Relaxed structures from a DFT study of these cases:
- bis(ethylcyclopentadienyl)ruthenium adsorbed on a full inhibitor layer of (dimethylamino)trimethylsilane (bound by SiMe3(NMe2) + H* → SiC3H9* + C2H7N; 2.5 per nm²) on amorphous Si2N2O with 1.7 NH2, 3.4 OH and 3.4 NH per nm²
- the reaction N-H* + Ru(EtCp)2 → N-Ru(EtCp)* + EtCpH (Ru(EtCp)2 = bis(ethylcyclopentadienyl)ruthenium) at a full inhibitor layer of (dimethylamino)trimethylsilane (bound by SiMe3(NMe2) + H* → SiC3H9* + C2H7N; 2.5 per nm²) on amorphous Si2N2O with 1.7 NH2, 3.4 OH and 3.4 NH per nm²
- the reaction O-H* + Ru(EtCp)2 → O-Ru(EtCp)* + EtCpH (Ru(EtCp)2 = bis(ethylcyclopentadienyl)ruthenium) at a full inhibitor layer of (dimethylamino)trimethylsilane (bound by SiMe3(NMe2) + H* → SiC3H9* + C2H7N; 2.5 per nm²) on amorphous Si2N2O with 1.7 NH2, 3.4 OH and 3.4 NH per nm²
- the reaction O-[C3H9Si]* + Ru(EtCp)2 → O-Ru(EtCp)* + [C3H9Si]EtCp (Ru(EtCp)2 = bis(ethylcyclopentadienyl)ruthenium) at a full inhibitor layer of (dimethylamino)trimethylsilane (bound by SiMe3(NMe2) + H* → SiC3H9* + C2H7N; 2.5 per nm²) on amorphous Si2N2O with 1.7 NH2, 3.4 OH and 3.4 NH per nm²
- bis(ethylcyclopentadienyl)ruthenium adsorbed on a full inhibitor layer of (dimethylamino)trimethylsilane (bound by SiMe3(NMe2) + H* → SiC3H9* + C2H7N; 2.5 per nm²), less one molecule per cell, on amorphous Si2N2O with 1.7 NH2, 3.4 OH and 3.4 NH per nm²
- the reaction O-H* + Ru(EtCp)2 → O-Ru(EtCp)* + EtCpH (Ru(EtCp)2 = bis(ethylcyclopentadienyl)ruthenium) at a full inhibitor layer of (dimethylamino)trimethylsilane (bound by SiMe3(NMe2) + H* → SiC3H9* + C2H7N; 2.5 per nm²), less one molecule per cell, on amorphous Si2N2O with 1.7 NH2, 3.4 OH and 3.4 NH per nm²
- the reaction N-H* + Ru(EtCp)2 → N-Ru(EtCp)* + EtCpH (Ru(EtCp)2 = bis(ethylcyclopentadienyl)ruthenium) at a full inhibitor layer of (dimethylamino)trimethylsilane (bound by SiMe3(NMe2) + H* → SiC3H9* + C2H7N; 2.5 per nm²), less one molecule per cell, on amorphous Si2N2O with 1.7 NH2, 3.4 OH and 3.4 NH per nm²
- the reaction O-[C3H9Si]* + Ru(EtCp)2 → O-Ru(EtCp)* + [C3H9Si]EtCp (Ru(EtCp)2 = bis(ethylcyclopentadienyl)ruthenium) at a full inhibitor layer of (dimethylamino)trimethylsilane (bound by SiMe3(NMe2) + H* → SiC3H9* + C2H7N; 2.5 per nm²), less one molecule per cell, on amorphous Si2N2O with 1.7 NH2, 3.4 OH and 3.4 NH per nm²

They can include metastable forms and reference structures, such as a clean host or a free molecule. Learned potentials proposed many of the starting structures, and made any amorphous part.

A slab (C13H48N38O18RuSi37), relaxed in r2SCAN+rVV10 with the first 43 atoms held:
155
Lattice="10.922 0 0 0.0679 10.7905 0 0 0 30" pbc="T T F"
H 0.708 9.594 6
H 10.115 7.177 6.79
N 0.896 10.101 6.853
H 7.609 5.787 6.981
H 4.85 7.588 7.139
H 3.106 3.447 7.18
H 0.412 4.178 7.151
H 6.426 8.573 7.281
H 3.903 5.499 7.486
H 7.761 3.693 7.649
O 9.733 1.228 7.785
H 4.053 0.94 7.923
N 7.094 8.241 7.956
Si 10.594 10.637 7.956
N 2.712 3.195 8.079
Si 4.576 6.609 8.206
Si 7.427 6.565 8.23
Si 10.137 7.73 8.165
N 9.49 9.339 8.226
N 7.232 0.273 8.261
Si 1.631 9.395 8.302
H 3.095 9.39 8.338
N 7.762 3.069 8.437
Si 1.142 3.917 8.402
H 6.286 0.528 8.525
Si 8.35 1.501 8.583
N 0.922 7.84 8.628
Si 3.59 1.934 8.909
Si 7.85 9.495 8.861
N 6.018 6.035 9.082
N 8.939 6.819 9.06
N 0.775 10.541 9.269
N 3.588 7.161 9.469
O 0.424 2.97 9.571
N 1.164 5.246 9.554
Si 1.85 6.815 9.665
O 4.874 2.335 9.835
O 2.588 1.441 10.069
Si 8.107 3.356 10.133
N 8.503 1.684 10.305
N 9.365 4.446 10.44
Si 9.002 6.091 10.548
Si 0.161 4.258 10.594
Si 1.453 0.447 10.608
N 7.656 9.657 10.611
Si 6.165 5.469 10.732
N 6.687 3.83 10.952
Si 3.834 7.177 11.177
Si 7.766 0.536 11.257
Si 5.565 2.571 11.294
O 10.341 6.613 11.28
N 2.1 7.258 11.344
O 2.447 10.038 11.255
N 7.529 6.307 11.395
O 4.797 5.897 11.498
N 0.442 1.043 11.91
N 6.273 1.116 11.977
O 4.39 8.396 12.092
Si 1.803 8.788 12.05
N 0.133 9.116 12.094
O 4.595 3.392 12.289
N 0.425 4.021 12.328
Si 7.958 9.199 12.321
Si 10.425 7.638 12.546
N 8.796 10.723 12.537
Si 10.459 10.622 12.698
Si 0.857 2.427 12.879
Si 8.012 6.403 13.041
N 8.831 7.907 12.978
N 2.476 2.253 13.332
N 6.63 9.311 13.406
Si 5.948 0.164 13.457
Si 3.721 3.379 13.626
Si 3.997 8.974 13.615
Si 10.754 5.074 13.721
N 0.376 6.738 13.691
N 2.315 8.694 13.693
N 4.332 10.67 13.733
N 8.997 5.153 13.782
O 3.246 4.82 14.188
O 0.025 2.166 14.298
N 6.869 6.435 14.285
O 10.689 10.504 14.343
Si 3.289 1.127 14.381
O 6.638 0.958 14.72
Si 1.378 7.692 14.736
Si 6.431 8.081 14.719
N 4.43 2.385 14.836
O 6.828 3.679 14.859
N 4.745 8.153 14.884
Si 7.688 5.055 14.997
Si 0.378 0.888 15.241
N 0.647 4.578 15.16
H 4.207 7.388 15.278
Si 6.056 2.335 15.37
H 10.81 9.146 15.381
N 2.062 0.62 15.458
H 0.383 3.671 15.512
Si 2.266 5.051 15.491
N 2.347 6.729 15.769
O 0.479 8.516 15.833
O 7.262 8.505 16.024
H 2.313 10.606 16.046
N 8.047 5.256 16.645
O 10.63 1.047 16.696
H 2.196 6.987 16.738
O 2.83 4.288 16.799
H 8.54 6.096 16.915
H 9.039 9.388 16.923
N 6.344 2.212 17.057
H 3.861 9.397 17.106
H 7.944 0.019 17.206
H 8.363 4.453 17.168
H 6.104 1.334 17.502
H 4.744 6.884 17.549
H 6.057 2.988 17.637
C 8.742 10.128 17.667
Ru 6.561 9.022 17.796
C 4.477 9.083 17.936
H 1.892 1.665 17.977
Si 10.171 0.338 18.113
H 0.808 9.18 18.051
H 0.042 4.277 18.154
C 4.952 7.753 18.156
H 3.606 1.86 18.261
Si 2.503 4.011 18.386
C 2.618 2.174 18.609
H 0.81 5.8 18.586
H 8.347 9.629 18.587
C 0.82 4.722 18.777
C 0.619 9.974 18.777
H 8.978 2.327 18.96
C 5.02 9.927 18.971
H 1.562 10.469 19.01
H 4.769 0.195 19.078
H 4.796 4.679 19.066
C 9.783 1.686 19.329
C 5.808 7.797 19.315
H 10.658 2.306 19.52
C 3.788 4.828 19.463
H 2.488 1.851 19.645
H 3.631 5.903 19.564
H 6.355 6.958 19.724
H 0.255 9.506 19.697
H 0.547 4.573 19.824
C 5.824 9.134 19.839
H 7.156 0.691 20.216
H 9.465 1.259 20.283
H 3.76 4.394 20.467
C 6.66 0.322 21.116
H 7.53 9.104 21.102
C 6.554 9.6 21.059
H 5.694 0.825 21.193
H 6.009 9.263 21.949
H 7.255 0.618 21.98

A slab (C6H40N38O18Si37), relaxed in r2SCAN+rVV10 with the first 43 atoms held:
139
Lattice="10.922 0 0 0.0679 10.7905 0 0 0 27.5" pbc="T T F"
H 0.708 9.594 6
H 10.115 7.177 6.79
N 0.896 10.101 6.853
H 7.609 5.787 6.981
H 4.85 7.588 7.139
H 3.106 3.447 7.18
H 0.412 4.178 7.151
H 6.426 8.573 7.28
H 3.903 5.499 7.486
H 7.761 3.693 7.649
O 9.733 1.228 7.785
H 4.053 0.94 7.923
N 7.094 8.241 7.956
Si 10.594 10.637 7.956
N 2.712 3.195 8.079
Si 4.576 6.609 8.206
Si 7.427 6.565 8.23
Si 10.137 7.73 8.165
N 9.49 9.339 8.226
N 7.232 0.273 8.261
Si 1.631 9.395 8.302
H 3.095 9.39 8.338
N 7.762 3.069 8.437
Si 1.142 3.917 8.402
H 6.286 0.528 8.525
Si 8.35 1.501 8.583
N 0.922 7.84 8.628
Si 3.59 1.934 8.909
Si 7.85 9.495 8.861
N 6.018 6.035 9.082
N 8.939 6.819 9.06
N 0.775 10.541 9.269
N 3.588 7.161 9.469
O 0.424 2.97 9.571
N 1.164 5.246 9.554
Si 1.85 6.815 9.665
O 4.874 2.335 9.835
O 2.588 1.441 10.069
Si 8.107 3.356 10.133
N 8.503 1.684 10.305
N 9.365 4.446 10.44
Si 9.002 6.091 10.548
Si 0.161 4.258 10.594
Si 1.46 0.44 10.608
N 7.649 9.661 10.608
Si 6.164 5.466 10.729
N 6.686 3.829 10.954
Si 3.833 7.17 11.184
Si 7.763 0.541 11.257
Si 5.557 2.576 11.297
O 10.342 6.604 11.283
N 2.103 7.251 11.347
O 2.456 10.031 11.261
N 7.523 6.311 11.393
O 4.796 5.888 11.498
N 0.444 1.041 11.894
N 6.267 1.118 11.976
O 4.39 8.365 12.135
Si 1.81 8.78 12.059
N 0.139 9.107 12.064
O 4.588 3.386 12.303
N 0.427 4.014 12.323
Si 7.963 9.204 12.308
Si 10.429 7.639 12.541
N 8.8 10.724 12.53
Si 10.468 10.612 12.675
Si 0.852 2.416 12.879
Si 8.011 6.412 13.035
N 8.832 7.914 12.967
N 2.469 2.238 13.346
Si 5.925 0.167 13.444
N 6.63 9.318 13.395
Si 3.711 3.364 13.642
N 8.987 5.147 13.742
Si 10.744 5.07 13.701
N 0.364 6.739 13.695
N 2.312 8.674 13.712
Si 3.99 8.963 13.653
N 4.316 10.663 13.739
O 3.218 4.792 14.22
O 10.929 2.136 14.28
N 6.891 6.45 14.312
O 10.724 10.458 14.3
Si 3.272 1.117 14.408
O 6.631 0.935 14.719
Si 6.454 8.097 14.695
N 4.43 2.37 14.849
O 6.807 3.683 14.809
Si 1.368 7.676 14.76
N 4.781 8.193 14.946
Si 7.71 5.031 14.973
N 0.599 4.564 15.145
Si 0.351 0.853 15.226
Si 6.067 2.334 15.357
H 4.258 7.438 15.384
N 2.041 0.624 15.491
H 0.305 3.684 15.537
Si 2.211 5.017 15.511
H 10.769 9.091 15.473
N 2.333 6.698 15.79
O 0.488 8.49 15.883
O 7.396 8.511 15.973
H 7.533 9.459 16.075
H 2.303 10.629 16.102
O 10.474 0.94 16.607
N 8.135 5.155 16.606
H 2.119 6.946 16.75
O 2.645 4.198 16.833
H 8.678 5.95 16.91
N 6.419 2.243 17.029
H 8.405 4.311 17.09
H 5.531 5.12 17.346
H 6.156 1.4 17.517
H 6.203 3.045 17.603
H 4.607 6.529 17.825
H 9.1 9.355 17.996
H 8.016 0.011 18.107
C 4.854 5.503 18.115
Si 10.39 0.621 18.222
H 1.2 9.603 18.229
H 3.928 2.113 18.344
Si 3.301 4.494 18.317
C 8.982 10.318 18.5
H 1.916 0.369 18.559
H 0.029 2.966 18.723
H 9.204 2.697 18.804
C 1.099 10.552 18.762
H 5.424 5.563 19.046
H 1.907 6.47 18.971
C 10.178 2.271 19.061
C 3.596 2.828 19.1
H 1.119 4.957 19.421
C 2.085 5.462 19.356
H 2.673 2.443 19.54
H 8.817 10.121 19.562
H 1.081 10.337 19.834
H 4.347 2.869 19.892
H 10.236 2.2 20.15
H 2.466 5.574 20.375

A slab (C20H58N38O18RuSi37), relaxed in r2SCAN+rVV10 with the first 43 atoms held:
172
Lattice="10.922 0 0 0.0679 10.7905 0 0 0 30" pbc="T T F"
H 0.708 9.594 6
H 10.115 7.177 6.79
N 0.896 10.101 6.853
H 7.609 5.787 6.981
H 4.85 7.588 7.139
H 3.106 3.447 7.18
H 0.412 4.178 7.151
H 6.426 8.573 7.281
H 3.903 5.499 7.486
H 7.761 3.693 7.649
O 9.733 1.228 7.785
H 4.053 0.94 7.923
N 7.094 8.241 7.956
Si 10.594 10.637 7.956
N 2.712 3.195 8.079
Si 4.576 6.609 8.206
Si 7.427 6.565 8.23
Si 10.137 7.73 8.165
N 9.49 9.339 8.226
N 7.232 0.273 8.261
Si 1.631 9.395 8.302
H 3.095 9.39 8.338
N 7.762 3.069 8.437
Si 1.142 3.917 8.402
H 6.286 0.528 8.525
Si 8.35 1.501 8.583
N 0.922 7.84 8.628
Si 3.59 1.934 8.909
Si 7.85 9.495 8.861
N 6.018 6.035 9.082
N 8.939 6.819 9.06
N 0.775 10.541 9.269
N 3.588 7.161 9.469
O 0.424 2.97 9.571
N 1.164 5.246 9.554
Si 1.85 6.815 9.665
O 4.874 2.335 9.835
O 2.588 1.441 10.069
Si 8.107 3.356 10.133
N 8.503 1.684 10.305
N 9.365 4.446 10.44
Si 9.002 6.091 10.548
Si 0.161 4.258 10.594
Si 1.46 0.441 10.608
N 7.659 9.648 10.598
Si 6.163 5.462 10.73
N 6.678 3.824 10.96
Si 7.76 0.53 11.243
Si 3.827 7.156 11.177
O 2.459 10.027 11.241
Si 5.535 2.581 11.323
O 10.347 6.613 11.269
N 2.097 7.251 11.344
N 7.526 6.311 11.383
O 4.787 5.871 11.494
N 0.471 1.043 11.922
N 6.244 1.085 11.936
Si 1.812 8.787 12.05
O 4.384 8.356 12.111
N 0.142 9.118 12.092
N 0.473 4.012 12.318
Si 7.977 9.179 12.288
O 4.625 3.377 12.419
Si 10.444 7.632 12.539
N 8.796 10.711 12.518
Si 10.465 10.627 12.692
Si 0.901 2.424 12.9
Si 8.043 6.394 13.017
N 8.849 7.901 12.971
N 6.621 9.241 13.341
Si 5.923 0.09 13.375
N 2.511 2.237 13.402
Si 3.988 8.929 13.632
N 9.042 5.136 13.704
Si 10.808 5.06 13.702
N 0.391 6.731 13.678
N 2.311 8.687 13.697
N 4.324 10.62 13.721
Si 3.749 3.352 13.788
O 0.033 2.164 14.294
N 6.89 6.359 14.255
O 10.676 10.514 14.335
Si 3.299 1.067 14.419
O 6.693 0.83 14.616
O 6.885 3.537 14.592
O 3.276 4.686 14.567
Si 6.439 8.001 14.635
Si 1.371 7.686 14.74
N 4.486 2.27 14.93
Si 7.736 4.906 14.857
N 4.772 8.118 14.899
Si 0.371 0.891 15.244
N 0.634 4.568 15.16
Si 6.159 2.229 15.259
H 4.231 7.365 15.319
H 10.776 9.156 15.334
N 2.051 0.58 15.485
H 0.227 3.769 15.619
Si 2.177 5.049 15.805
N 2.318 6.767 15.802
O 0.43 8.525 15.801
O 7.367 8.426 15.926
H 7.449 9.381 16.025
H 2.289 10.561 16.071
H 5.381 4.719 16.212
N 8.228 4.864 16.469
H 10.797 6.17 16.616
O 10.544 1.04 16.669
H 2.193 7.099 16.755
N 6.658 2.226 16.905
H 8.5 5.738 16.895
H 4.327 5.888 16.947
H 7.649 2.017 16.984
H 7.644 4.325 17.095
C 5.224 5.304 17.113
H 6.061 5.993 17.232
O 2.332 4.586 17.332
H 4.034 2.288 17.448
H 6.147 1.626 17.538
H 9.086 9.248 17.505
C 10.648 6.036 17.671
H 10.445 3.81 17.833
H 4.125 7.632 17.775
H 1.431 9.465 17.872
H 8.157 10.662 18.009
Si 10.481 0.371 18.177
C 9.047 10.063 18.229
C 10.445 4.768 18.324
H 10.73 8.099 18.447
H 1.987 0.214 18.504
C 4.084 2.609 18.489
Si 4.953 4.272 18.641
C 10.596 7.049 18.636
C 1.229 10.289 18.559
H 3.05 2.702 18.817
C 4.04 7.825 18.844
H 5.911 8.923 18.843
H 3.425 8.722 18.948
H 4.582 1.837 19.088
H 7.255 3.309 19.104
Ru 1.349 5.651 19.128
H 8.901 9.626 19.22
H 9.372 2.294 19.313
H 6.086 7.226 19.273
C 5.444 8.101 19.39
C 10.273 1.695 19.465
H 0.215 2.364 19.493
C 6.588 4.031 19.574
C 3.371 6.697 19.573
H 1.211 9.886 19.577
H 7.127 4.981 19.653
C 10.248 5.019 19.697
C 4.012 5.347 19.895
C 10.365 6.438 19.911
H 10.186 1.217 20.446
H 10.059 4.284 20.465
C 2.806 4.692 20.526
C 2.373 6.934 20.543
H 8.113 7.859 20.486
H 5.415 8.357 20.452
H 6.388 3.687 20.594
H 4.769 5.535 20.685
H 2.761 3.649 20.807
H 1.932 7.897 20.763
H 10.538 8.16 21.143
C 2.021 5.686 21.151
C 10.061 7.176 21.173
C 8.548 7.346 21.344
H 8.055 6.376 21.432
H 1.289 5.537 21.93
H 10.462 6.651 22.043
H 8.322 7.926 22.24

A slab (C10H40N38O18RuSi36), relaxed in r2SCAN+rVV10 with the first 43 atoms held:
143
Lattice="10.922 0 0 0.0679 10.7905 0 0 0 30" pbc="T T F"
H 0.708 9.594 6
H 10.115 7.177 6.79
N 0.896 10.101 6.853
H 7.609 5.787 6.981
H 4.85 7.588 7.139
H 3.106 3.447 7.18
H 0.412 4.178 7.151
H 6.426 8.573 7.281
H 3.903 5.499 7.486
H 7.761 3.693 7.649
O 9.733 1.228 7.785
H 4.053 0.94 7.923
N 7.094 8.241 7.956
Si 10.594 10.637 7.956
N 2.712 3.195 8.079
Si 4.576 6.609 8.206
Si 7.427 6.565 8.23
Si 10.137 7.73 8.165
N 9.49 9.339 8.226
N 7.232 0.273 8.261
Si 1.631 9.395 8.302
H 3.095 9.39 8.338
N 7.762 3.069 8.437
Si 1.142 3.917 8.402
H 6.286 0.528 8.525
Si 8.35 1.501 8.583
N 0.922 7.84 8.628
Si 3.59 1.934 8.909
Si 7.85 9.495 8.861
N 6.018 6.035 9.082
N 8.939 6.819 9.06
N 0.775 10.541 9.269
N 3.588 7.161 9.469
O 0.424 2.97 9.571
N 1.164 5.246 9.554
Si 1.85 6.815 9.665
O 4.874 2.335 9.835
O 2.588 1.441 10.069
Si 8.107 3.356 10.133
N 8.503 1.684 10.305
N 9.365 4.446 10.44
Si 9.002 6.091 10.548
Si 0.161 4.258 10.594
Si 1.456 0.445 10.608
N 7.651 9.66 10.609
Si 6.164 5.467 10.731
N 6.686 3.829 10.954
Si 3.834 7.173 11.183
Si 7.763 0.541 11.258
Si 5.558 2.575 11.296
O 10.339 6.605 11.286
N 2.103 7.256 11.345
O 2.452 10.037 11.259
N 7.527 6.308 11.392
O 4.797 5.891 11.497
N 0.434 1.042 11.895
N 6.269 1.119 11.979
O 4.392 8.371 12.129
Si 1.806 8.785 12.054
N 0.134 9.108 12.064
O 4.579 3.383 12.291
N 0.418 4.016 12.327
Si 7.962 9.204 12.311
Si 10.427 7.638 12.544
N 8.796 10.725 12.534
Si 10.464 10.612 12.677
Si 0.836 2.418 12.884
Si 8.011 6.409 13.036
N 8.83 7.913 12.973
N 2.456 2.232 13.329
N 6.632 9.322 13.4
Si 5.932 0.173 13.453
Si 3.691 3.366 13.622
Si 3.99 8.974 13.643
Si 10.751 5.072 13.715
N 0.373 6.741 13.691
N 2.311 8.691 13.703
N 4.32 10.672 13.737
N 8.992 5.162 13.775
O 3.211 4.791 14.202
O 10.916 2.137 14.29
N 6.858 6.43 14.277
O 10.717 10.456 14.307
Si 3.261 1.119 14.395
O 6.63 0.954 14.728
Si 1.389 7.671 14.748
Si 6.438 8.075 14.675
N 4.4 2.383 14.842
O 6.826 3.641 14.755
N 4.771 8.198 14.938
Si 7.684 5.012 14.962
N 0.621 4.57 15.147
Si 0.349 0.854 15.228
Si 6.021 2.346 15.349
H 4.24 7.432 15.35
H 10.804 9.098 15.443
N 2.037 0.622 15.482
Si 2.24 5.013 15.525
H 0.258 3.766 15.633
N 2.38 6.704 15.748
O 0.501 8.484 15.873
O 7.385 8.455 15.965
H 7.51 9.401 16.088
H 2.308 10.621 16.081
O 10.494 0.913 16.633
N 8.115 5.097 16.598
H 2.292 6.963 16.722
O 2.676 4.241 16.888
H 8.338 6.002 16.988
N 6.174 2.346 17.06
H 7.566 4.527 17.228
H 6.792 1.678 17.494
H 5.307 2.412 17.573
H 9.348 9.051 17.666
H 0.244 6.984 17.777
H 1.463 9.565 18.028
Si 10.457 0.377 18.192
H 8.199 10.299 18.154
C 9.19 9.883 18.356
H 1.995 0.367 18.541
Ru 1.881 4.81 18.547
C 0.588 6.445 18.65
C 1.253 10.433 18.659
H 9.166 2.353 18.927
H 9.987 4.818 18.871
H 10.902 2.587 19.147
C 10.088 1.862 19.247
C 10.878 5.3 19.244
H 2.496 7.5 19.219
C 1.777 6.715 19.41
H 9.168 9.475 19.37
H 1.244 10.097 19.699
H 9.989 1.6 20.303
C 0.734 4.899 20.374
C 1.87 5.752 20.474
H 0.542 4.041 21.001
H 3.892 6.002 21.061
C 2.944 5.685 21.506
H 3.075 4.647 21.824
H 2.508 7.608 22.417
C 2.62 6.565 22.716
H 1.685 6.251 23.184
H 3.412 6.508 23.464
